Within harmonic transition-state theory on r2SCAN+rVV10//rev-vdW-DF2, the reaction Ir(hfac)* + O* → Ir* + CF3C(O)2CHC(CF3)O* on Ir(100) (hfac: hexafluoroacetylacetonate) (remark: the same calculation in rev-vdW-DF2 missed its lab check on barriers; only an estimate, as no saddle converged) is found to have a log10 of the forward rate coefficient in s⁻¹ per surface site at 200 °C, for unit coverages of the reactants of -3.7, a log10 of the forward rate coefficient in s⁻¹ per surface site at 300 °C, for unit coverages of the reactants of -0.7, a log10 of the forward rate coefficient in s⁻¹ per surface site at 400 °C, for unit coverages of the reactants of 1.4 and a log10(k_rev/s⁻¹) at 300 °C, per site at unit coverages of 4.6.
Within harmonic transition-state theory on optB88-vdW//rev-vdW-DF2, Al(CH3CH(CH2)CH3)2(C5H5)_ads → Al(CH3CH(CH2)CH3)2_ads + C5H5_ads on the Al-terminated RuAl (100) surface (remark: the same calculation in rev-vdW-DF2 missed its lab check on barriers; an adsorbate's ring lies on the surface, and has nearly left its metal; no saddle, and the path may rise further) is found to have a decadic logarithm of the forward rate coefficient in s⁻¹ at 200 °C of 11.6, a decadic logarithm of the forward rate coefficient in s⁻¹ at 300 °C of 11.7 and a decadic logarithm of the forward rate coefficient in s⁻¹ at 400 °C of 11.8.
Within harmonic transition-state theory on rev-vdW-DF2, (CH3)3CNH2(ads) → CH3C(CH2)(CH3)NH2(ads) + H(ads) on Rh(111) at a F precoverage of 9.9 nm⁻² (A = 1.01 nm²) (remark: this method missed its lab check on clean surfaces' barriers; may be too fast, as any rise to the separated fragments isn't counted) is found to have a decadic logarithm of the forward rate coefficient in s⁻¹ at 200 °C of 8.1, a decadic logarithm of the forward rate coefficient in s⁻¹ at 300 °C of 8.9 and a decadic logarithm of the forward rate coefficient in s⁻¹ at 400 °C of 9.4.
the reaction Al(dmap)I2* → Al(dmap)I* + I* on Al-terminated NiAl(100) (dmap: 1-dimethylamino-2-propoxide) was studied in harmonic transition-state theory on RPBE//rev-vdW-DF2 (remark: no saddle, as the path falls straight to the products), where its decadic logarithm of the forward rate coefficient in s⁻¹ at 200 °C equals 12.0, its decadic logarithm of the forward rate coefficient in s⁻¹ at 300 °C equals 12.1, its decadic logarithm of the forward rate coefficient in s⁻¹ at 400 °C equals 12.2, its log10(k_rev/s⁻¹) at 300 °C, per site at unit coverages equals 7.2 and its log10 of the reaction probability per gas-surface collision at 300 °C equals 0.0.
SiHCl3(ad) → SiHCl2(ad) + Cl(ad) on Ni/Si-terminated NiSi(111) precovered with PF3 at 2.6 × 10¹⁴ cm⁻² (A = 1.16 nm²) was studied in harmonic transition-state theory on rev-vdW-DF2 (remark: this method missed its lab check on clean surfaces' barriers; the layer rearranges into a higher form than its reference, and a lower one may exist; the saddle is mainly another motion than the bond's breaking), where its decadic logarithm of the forward rate coefficient in s⁻¹ at 200 °C equals 5.0, its decadic logarithm of the forward rate coefficient in s⁻¹ at 300 °C equals 6.2, its decadic logarithm of the forward rate coefficient in s⁻¹ at 400 °C equals 7.0, its log10(k_rev/s⁻¹) at 300 °C, per site at unit coverages equals -4.8 and its log10 of the reactive sticking coefficient at 300 °C, neglecting site blocking by the layer equals -7.0.
Within harmonic transition-state theory on optB88-vdW//rev-vdW-DF2, the reaction Ru(EtCp)(dmpd)* → Ru(CH3C(CH)CHC(CH2)CH3)(EtCp)* + H* on Ru(10-15) precovered with 5.9 O per nm² (1.69 nm² cell, dmpd: 2,4-dimethylpentadienyl) (remark: the same calculation in rev-vdW-DF2 missed its lab check on clean surfaces' barriers; the layer rearranges into a higher form than its reference, and a lower one may exist; the search may have missed a lower arrangement of the layer; may be too fast, as any rise to the separated fragments isn't counted) is found to have a decadic logarithm of the forward rate coefficient in s⁻¹ at 200 °C of 8.3, a decadic logarithm of the forward rate coefficient in s⁻¹ at 300 °C of 9.2, a decadic logarithm of the forward rate coefficient in s⁻¹ at 400 °C of 9.8 and a log10 of the reactive sticking coefficient at 300 °C, neglecting site blocking by the layer of 0.0.
Within harmonic transition-state theory on RPBE//rev-vdW-DF2, the reaction HCl* + O* → OH* + Cl* on Al-terminated Ni2Al3(10-11) is found to have a log10 of the forward rate coefficient in s⁻¹ per surface site at 200 °C, for unit coverages of the reactants of 10.9, a log10 of the forward rate coefficient in s⁻¹ per surface site at 300 °C, for unit coverages of the reactants of 11.0, a log10 of the forward rate coefficient in s⁻¹ per surface site at 400 °C, for unit coverages of the reactants of 11.1 and a log10(k_rev/s⁻¹) at 300 °C, per site at unit coverages of -0.4.
Within harmonic transition-state theory on optB88-vdW//rev-vdW-DF2, MoI4* + SiI3* → MoI3* + SiI4* on the Si-terminated hexagonal MoSi2(10-11) surface (remark: the same calculation in rev-vdW-DF2 missed its lab check on barriers; the surface itself rearranges; an adsorbate has partly split) is found to have a log10 of the forward rate coefficient in s⁻¹ per surface site at 200 °C, for unit coverages of the reactants of -3.9, a log10 of the forward rate coefficient in s⁻¹ per surface site at 300 °C, for unit coverages of the reactants of -1.0 and a log10 of the forward rate coefficient in s⁻¹ per surface site at 400 °C, for unit coverages of the reactants of 1.1.